DFT results

## alpha-quartz SiO₂, defect pair of an As dopant on a Si site and a H interstitial (As_Si–Hᵢ), charge -1, spin 1/2, about C1 symmetry, nucleus: Si with 4 O at 1.60 to 1.63 Å, 3.04 Å from the atom with the most spin
r²SCAN on HSE06 geometries results
remark: this charge is never the stable one; the isotropic part lacks core polarization
isotropic hyperfine constant a(²⁹Si): -11.8 MHz
anisotropic ²⁹Si hyperfine constant b (A∥ = a + 2b): -1.06 MHz

## bare amorphous InGaZnO₄ substrate, Zr atom (bonded to 3 N and 5 C, and to O of the surface) of intact adsorbed ZrCp(NMe2)3, adsorption density 0.86 nm⁻²
HSE06 ΔSCF on r²SCAN+rVV10 geometries results
remark: its lab check passed, but had no case like this; one small patch, and a learned potential made the glass; its calibration, in a metal, may not carry over; at best metastable, as a reacted form is lower; less sure for a transition metal in a compound
Zr 3d5/2 BE (vs. E_vac of the adsorbate-free surface, one-point calibration to experiment): 186.84 eV

## unsupported 6-cation-layer HfO₂ (100) slab cleaved from the monoclinic P21/c phase, HCl coverage of 1 per 27 Å² on each side
r²SCAN on r²SCAN+rVV10 geometries results
remark: not checked against measurements
surface energy σ (mean of both faces, relative to the crystal and free HCl at 0 K): 0.78 J/m^2
relative energy (references: bulk monoclinic P21/c and free HCl, 0 K): 219.9 meV per cation
energy of adsorption on the initially bare film, per HCl (negative when energetically favoured): -2.016 eV

## diamond cubic Si, defect pair of substitutional Sn and a C interstitial (Sn_Si–Cᵢ), charge +1, spin 1/2, about Cs symmetry, nucleus: Si with 4 Si at 2.31 to 2.36 Å, 3.39 Å from the atom with the most spin, mean of 2 alike
PBEsol on HSE06 geometries results
remark: sensitive to the k-mesh
spin-up minus spin-down electron count in the atom's Voronoi cell: 0.015 electrons